First-principles data

| Compound | System | Theory | Remark | ε(+2/+1) − E_VBM, a-InGaZn4O7 [eV] |
|---|---|---|---|---|
| interstitial C near the interface of amorphous Al2O3 on amorphous InGaZn4O7 | 1.3 Å into the amorphous Al2O3 from interface 2, bonded to 2 O + 1 Zn at charge +2, bonded to 1 Al + 1 In + 2 O at charge 0 | TASK | one site in one model; one charge is only metastable; includes a wider rearrangement of the stack; not converged with the cell's size; its depth differs with its charge; the same calculation in HSE06 missed its lab check | 2.54 |